Simulation summary

quartz (silicon dioxide) (P3$_2$21), Na at an interstitial site (Na$_{\mathrm{i}}$), charge 0, spin 1/2, about C1 symmetry, nucleus: O with 2 Si at 1.60 to 1.61 Å, 3.75 Å from the atom with the most spin | HSE06 (remark: this charge is never the stable one) | PAW-sphere p spin population of the atom 0.004 electrons
monoclinic hafnium dioxide (P2$_1$/c), Ni replacing Hf (NiHf), charge 0, spin 1, about C1 symmetry, nucleus: O with 3 Hf at 2.03 to 2.16 Å, 4.5 Å from the atom with the most spin | HSE06 (remark: the ground state is unsure) | PAW-sphere p spin population of the atom 0.028 electrons